Calculated properties

When PbSn3Cs4Sb4 in P3m1 is calculated with r2SCAN+rVV10, the theoretical lowest direct band-gap energy E_dir is 0.513 eV.